First-principles data

compound; symmetry; system; functional; remark; result
rhodium; Fm-3m, #225; unsupported 0.67-nm-thick nanosheet with (110) faces, made, thickness: 5 atomic layers, adsorbate: O (ordered, top side only), coverage: 9.8 atoms/nm²; PBEsol on rescaled r2SCAN geometries; functionals differ widely on its moments; DOS at E_F per conductor atom 1.80 states/(eV atom)
VSi2 as a non-crystalline solid; -; amorphized by a melt-quench cycle; LDA on PBEsol geometries; "not fully relaxed; a learned potential made the glass"; "electronic DOS N(ε_F) per atom 0.60 states/(eV atom); energy above the P6222 crystal 0.381 eV/atom"
ruthenium aluminide; Pm-3m, #221; N atoms dispersed at random in the lattice interstices, concentration of 6.1 per 100 host sites; LDA on PBEsol geometries; -; g(E_F), electronic density of states per atom at the Fermi level 0.75 states/(eV atom)
niobium; Im-3m, #229; freestanding [110]-oriented nanowire, 0.45 nm in diameter,, 4 atoms per period; PBEsol + non-self-consistent spin-orbit coupling on rescaled r2SCAN geometries; run without spin, though it may be magnetic; g(E_F), electronic density of states per atom at the Fermi level 1.83 states/(eV atom)